Computed values

[PBEsol on HSE06 geometries] rutile titanium dioxide, Mo atom occupying a Ti lattice site, charge -1, spin 3/2, about D2h symmetry, nucleus: Ti with 6 O at 1.90 to 2.01 Å, 2.95 Å from the atom with the most spin, mean of 2 alike (remark: hardly checked against measurements for such a metal; much of the isotropic part may be the PAW potential's error; the orbital term is left out, and may be large): ⁴⁷Ti Fermi contact term a_iso = -0.51 MHz
[DD-PBE0 on HSE06 geometries] tetragonal strontium titanate (space group I4/mcm), Co atom occupying a Ti lattice site, charge -1, spin 2, about C1 symmetry, nucleus: Ti with 6 O at 1.88 to 2.05 Å, 3.89 Å from the atom with the most spin (remark: hardly checked against measurements for such a metal; the ground state is unsure; some of the distortion may be the host's own): ⁴⁷Ti Fermi contact term a_iso = -0.92 MHz, axial component of the ⁴⁷Ti hyperfine tensor, (A∥ − a_iso)/2 = -0.36 MHz
[DFT-HSE06] c-boron nitride, Ti atom occupying a B lattice site, charge -1, spin 1, about Td symmetry, nucleus: Ti with 4 N at 1.89 Å, part of the defect and with the most spin (remark: transition-metal guests' couplings missed their lab check; much of the isotropic part may be the PAW potential's error; the orbital term is left out, and may be large): ⁴⁷Ti Fermi contact term a_iso = 31.4 MHz
[DD-PBE0 on HSE06 geometries] monoclinic ZrO2 (space group P21/c), Si on Zr's site next to Ti on Zr's site, charge +1, spin 1/2, about C1 symmetry, nucleus: Ti with 6 O at 1.81 to 2.29 Å, part of the defect, 4.85 Å from the atom with the most spin (remark: transition-metal guests' couplings missed their lab check; a lower, rearranged state exists): ⁴⁷Ti Fermi contact term a_iso = 0.09 MHz, axial component of the ⁴⁷Ti hyperfine tensor, (A∥ − a_iso)/2 = -0.07 MHz
[DD-PBE0 on HSE06 geometries] 4H-silicon carbide (space group P63mc), defect pair of Si on the C site and a Ti atom occupying a Si lattice site, 4H polytype, charge +1, spin 1/2, on the quasi-cubic site of C and the quasi-cubic site of Si, about C3v symmetry, nucleus: Ti with 4 C at 1.97 to 2.16 Å and 4 Si at 2.49 to 2.57 Å, part of the defect, 2.49 Å from the atom with the most spin (remark: transition-metal guests' couplings missed their lab check; much of the isotropic part may be the PAW potential's error; the orbital term is left out, and may be large): ⁴⁷Ti Fermi contact term a_iso = 4.39 MHz
[PBEsol on HSE06 geometries] HZO (HfZrO4) (space group Pc), defect pair of a Ti atom occupying a Hf lattice site and H at an interstitial site, polar orthorhombic phase, Hf and Zr in alternate (001) planes, charge -3, spin 1, about C1 symmetry, nucleus: Ti with 7 O at 2.18 to 2.42 Å, part of the defect and with the most spin (remark: transition-metal guests' couplings missed their lab check; much of the isotropic part may be the PAW potential's error; the orbital term is left out, and may be large): ⁴⁷Ti Fermi contact term a_iso = 28.8 MHz
[PBEsol on HSE06 geometries] cubic indium oxide, defect pair of a C atom occupying an O lattice site and a Ti atom occupying an In lattice site, charge +2, spin 1/2, on the In site with 6 O at a mean 2.19 Å, about C1 symmetry, nucleus: Ti with 5 O at 1.97 to 2.07 Å and 1 C at 1.99 Å, part of the defect, 1.99 Å from the atom with the most spin (remark: transition-metal guests' couplings missed their lab check): ⁴⁷Ti Fermi contact term a_iso = 3.99 MHz, axial component of the ⁴⁷Ti hyperfine tensor, (A∥ − a_iso)/2 = 1.32 MHz
[r²SCAN on HSE06 geometries] hafnium oxide (HfO2) (space group Pca21), Ti atom occupying a Hf lattice site, charge -2, spin 1, about C1 symmetry, nucleus: Ti with 7 O at 2.15 to 2.40 Å, part of the defect and with the most spin (remark: transition-metal guests' couplings missed their lab check; much of the isotropic part may be the PAW potential's error; the electron may be partly the host's own; the orbital term is left out, and may be large; in a test radical the isotropic part was over 25% off the all-electron value): ⁴⁷Ti Fermi contact term a_iso = 20.2 MHz